According to DFT-r2SCAN, TiV₂Mn₃ (P4/mmm, tetragonal) (remark: doubtful) has a density of states within about 0.4 eV of the Fermi level of 0.577 states/eV per atom, a spin polarisation near the Fermi level of -25.39 % and a largest spin moment on one atom of 2.683 μB.
At the DFT-PBEsol level, ZnCdSn₃O₈ (Cm, monoclinic) (ε_[010] = +1%, uniaxial) shows a volume of 13.1 Å³ per atom.
According to MS-PBEl, CaCuO₂ (P4/mmm, tetragonal) (biaxial ε_∥ = -0.8%, (110) plane) has a density of states within about 0.2 eV of the Fermi level of 0.173 states/eV per atom, a mean Fermi velocity of 6.885 10⁵ m/s, an energy relative to the unstrained cell of 1.556 meV/atom and a mean in-plane stress, positive in tension of -2.214 GPa.
According to DFT-r2SCAN, ordered Sr₀.₂₅Ca₀.₇₅SbN (Cm, monoclinic) has a density of 4.814 g/cm³, a mean distance to the nearest neighbour of 2.155 Å, a lattice constant a of 10.15 Å, a lattice constant b of 8.715 Å, a lattice constant c of 7.572 Å and a β of the conventional cell of 129.3 °.
At the PET-OMat-S (machine-learned potential) level, W3NbC4 (P-6m2) (remark: without LO-TO splitting) shows a highest zone-center phonon of 739 cm⁻¹.
According to PET-OMat-S (machine-learned potential), NbTiGe₂ (P2/m, monoclinic) has a volume of 16.7 Å³ per atom.
According to LDA (VWN), NaBaAgSnS₄ (I4̄, tetragonal) has a theoretical band gap of 1.02 eV.
At the DFT-PBEsol level, Ta3Pd2 (I4/mmm) (+2% biaxial strain in the (001) plane, other dimensions held) shows a lowest optical phonon at the zone centre (negative if imaginary) of 94.39 cm⁻¹.
According to r2SCAN+SOC, Hf₂WAl₃ (R3̄m, rhombohedral) (ε_[0001] = +3%, uniaxial) has a density of states within about 0.2 eV of the Fermi level of 0.580 states/eV per atom, an energy relative to the unstrained cell of 11.39 meV/atom and a uniaxial stress, positive in tension of 6.961 GPa.
At the DFT-PBEsol level, body-centered cubic V (ε_[111] = -1.5%, uniaxial) shows a phonon-limited resistivity at 300 K of 24.9 μΩ cm. When unstrained V (bcc, Im-3m) is measured, the resistivity is 19.6 μΩ cm (293 K).
According to DFT-HSE06, SrCaMgPBi (Cmc2₁, orthorhombic) (remark: doubtful) has an electron effective mass of 0.33 electron masses.
According to DFT-r2SCAN, α-GeTe (R3m) (+2% uniaxial strain along [11-20]) (remark: without LO-TO splitting) has a highest zone-center phonon of 154 cm⁻¹. Experimentally, unstrained GeTe (rhombohedral, R3m) has a highest zone-centre phonon of 122 cm⁻¹ (A1 mode, Raman).
At the PET-OMAD-S (machine-learned potential) level, TaTiSi₂C₄ (P3m1, trigonal) shows a shear modulus (Hill average) of 80.50 GPa, a Young's modulus (Hill average) of 212.0 GPa, an elastic constant C11 of 338.0 GPa, an elastic constant C12 of 110.5 GPa, an elastic constant C13 of 119.4 GPa and an elastic constant C33 of 362.0 GPa.
At the PET-OMat-S (machine-learned potential) level, ordered Hf₁.₂₅Zr₀.₇₅S (Cm, monoclinic) shows a shear modulus (Hill average) of 63.82 GPa, a Young's modulus (Hill average) of 164.5 GPa, a highest zone-centre vibration of the computed cell of 358.7 cm⁻¹, an energy of mixing from Zr2S and Hf2S in the P-3m1 structure of -0.183 meV/atom, a Poisson's ratio (Hill average) of 0.289 and a longitudinal speed of sound in a polycrystal of 4.864 km/s.
According to Hartree-Fock, ordered Al₀.₂₅In₀.₃₇₅Ga₀.₃₇₅N (P3m1, trigonal) has a lowest optical phonon at the zone centre (negative if imaginary) of 56.12 cm⁻¹.
At the optPBE-vdW level, FePt₂Ni (P4/mmm, tetragonal) shows a volume of 13.9 Å³ per atom.